## MnTi2Se4 (C2/m), spins parallel
AM05 results
largest spin moment on one atom: 3.573 μB

## lithium calcium ruthenium oxide LiCa2RuO6 (I4/m), +1.6% uniaxial strain along [110], other dimensions held
HSE results
remark: doubtful: the cells may differ in a second way, such as a distortion that only some of them made, so their differences needn't come from the stated change
largest spin moment on one atom: 0.566 μB
energy relative to the unstrained cell: -18.49 meV/atom
uniaxial stress, positive in tension: 1.092 GPa

## AsCdGdO (P4/nmm)
PBEsol+SOC results
largest spin moment on one atom: 6.720 μB
largest orbital moment on one atom, in size: 0.034 μB

## molybdenum silver chloride MoAgCl6 (R-3), -1% uniaxial strain along [1-100]
HSE results
largest spin moment on one atom: 0.786 μB

## KO8Se2V (C2/m)
sX-LDA results
largest spin moment on one atom: 1.925 μB

## barium chromium niobium oxide Ba2CrNbO6 (Fm-3m)
r²SCAN+rVV10 results
remark: not the ground state
largest spin moment on one atom: 2.755 μB

## In2CuMnS4 (Fmm2)
HSE results
largest spin moment on one atom: 4.298 μB

## As3H4MnNS6 (R3)
BLYP results
largest spin moment on one atom: 4.457 μB

## cadmium manganese telluride Cd3MnTe4 (R3m), spins ferromagnetic
GGA-PBEsol results
largest spin moment on one atom: 4.255 μB

## RbCoO6Br (P312), on the lattice of RbCoO6I
GGA-PBEsol results
largest spin moment on one atom: 0.667 μB

## FeNiTi2O6 (R3)
HSE results
largest spin moment on one atom: 3.678 μB

## CaMnO8STe (P3m1)
GGA-PBEsol results
largest spin moment on one atom: 4.373 μB